DFT results

- rhombohedral intermetallic AuCu5Sn6 (R-3), In_Sn, 1 in 12: HSE06 substitution energy -0.12 eV
- Ag3SbS2Se2 (C2), As substituting for S, 1 in 8: r2SCAN+SOC (remark: doubtful: it includes the strain energy of another functional's geometry) substitution energy 1.18 eV
- monoclinic Nb2Hf2S7Te (Cm), As_S (site 2 of 7), 1 in 14: HSE06+D3(BJ) (remark: doubtful: it includes the strain energy of another functional's geometry) substitution energy 1.81 eV
- LaAt3, Se_At (2-fold site) in a sheet, 1 in 24: PBEsol substitution energy 1.19 eV
- cooperite (platinum(II) sulfide), Si_S, 1 in 16: r2SCAN substitution energy 1.98 eV
- rhombohedral HgCd4STe4 (R3m), Se_S, 1 in 4: SevenNet-l3i5 (machine-learned potential) substitution energy -0.18 eV
- orthorhombic intermetallic MgPd2Au5 (Pbam), Ni_Pd, 1 in 8: MACE-MPA-0 (machine-learned potential) substitution energy 0.80 eV
- monoclinic B4NP2As (Cm), Si_B (next to 3 As and 1 P), 1 in 16: PBEsol substitution energy 2.78 eV
- ilmenite cadmium metastannate (R-3), Ge_O, 1 in 24: OFR2 (remark: doubtful: it includes the strain energy of another functional's geometry) substitution energy 6.03 eV
- B1 zinc oxide, Nb_Zn, 1 in 16: r2SCAN substitution energy 1.25 eV
- rhombohedral scandium zinc oxide Sc2Zn2O5 (R3m), Y_Sc (5-fold site), 1 in 8: r2SCAN substitution energy 1.22 eV
- tetragonal intermetallic Pt2CuAl (P4/mmm), Rh_Pt, 1 in 16: PBEsol substitution energy 0.39 eV
- orthorhombic cesium lithium zirconium selenide Cs2Li2ZrSe4 (C222), As_Se, 1 in 16: vdW-DF2 (remark: doubtful: it includes the strain energy of another functional's geometry) substitution energy 2.41 eV
- trigonal cobalt nickel germanide Co5Ni2Ge4 (P3m1), Pt_Co (next to 7 Co, 6 Ge and 1 Ni), 1 in 15: optPBE-vdW (remark: doubtful: it includes the strain energy of another functional's geometry) substitution energy -0.02 eV
- triclinic strontium gold silicide SrAu3Si2 (P-1), Al_Si (6-fold site), 1 in 8: r2SCAN substitution energy -0.66 eV
- tetragonal strontium aluminum silicide SrAl3Si (I4mm), Sb_Si, 1 in 5: HSE06 substitution energy 0.10 eV